DFT results

With HSE06, we obtain for PtPd<sub>3</sub>Mn<sub>4</sub> (No. 139) (uniaxially strained by -1.2% along [100]) a density of states N(E) averaged over approximately E<sub>F</sub> ± 0.4 eV of 0.255 states/eV per atom, a maximum spin magnetic moment on a single atom of 4.479 μ_B, a ΔE vs. the undeformed cell of 0.856 meV/atom and a σ (uniaxial, tension positive) of -1.530 GPa.
With PBEsol, we obtain for ordered Si<sub>0.75</sub>Ge<sub>0.25</sub>O<sub>2</sub> (No. 81) an average volume per atom of 15 A^3/atom.
Calculations on CdZn<sub>2</sub>SeTe<sub>2</sub> (No. 156) with PET-OMat-S+D3(BJ) (machine-learned potential) yield an isotropic shear modulus μ (Hill approximation) of 17.83 GPa, a Young's modulus E in the Hill approximation of 47.47 GPa, a C<sub>11</sub> of 72.67 GPa, a C<sub>12</sub> of 33.24 GPa, a C<sub>13</sub> of 30.24 GPa and a C<sub>33</sub> of 89.58 GPa.
With RS-DDH, we obtain for LiIn<sub>2</sub>SbTe<sub>2</sub> (No. 119) a calculated bandgap of 1.1 eV.